Simulation summary

Formula; Space group; System; Functional; Remark; ω_max(Γ) [cm⁻¹]
monoclinic RbTaSI4; C2; constrained to the RbTaSBr4 lattice; HSE06+D3; "doubtful: it relaxed to a cell whose proportions differ from the given one's by over 8%; without LO-TO splitting"; 521
tetragonal NiZn8; I4/mmm; -; r²SCAN; without LO-TO splitting; 193
tetragonal V2Te; P4/nmm; -; HSE06+D3(BJ); without LO-TO splitting; 343
TaVSi2As2; P4mm; -; HSE; without LO-TO splitting; 461
Y3Pt2Ga; P4/mmm; -; r²SCAN; without LO-TO splitting; 193
tetragonal VRuPt2; P4/mmm; constrained to the VFePt2 lattice; r²SCAN; without LO-TO splitting; 233
orthorhombic MnCo2Sn3; Cmmm; -; PET-OMat-S (machine-learned potential); without LO-TO splitting; 250
tetragonal Cd4Cl3FAt4; I-42m; -; HSE06+D3; without LO-TO splitting; 294
monoclinic CaAuO2; C2/m; -; r²SCAN; without LO-TO splitting; 588
Co2PtPdSi2; P4mm; +0.75% uniaxial strain along [110]; PET-OMat-S (machine-learned potential); without LO-TO splitting; 418
tetragonal AgCuPS4; I-4; under biaxial strain of -3% in the (001) plane; PET-OMAD-S (machine-learned potential); without LO-TO splitting; 512
orthorhombic K2PtO2; Cmc21; -; r²SCAN; without LO-TO splitting; 546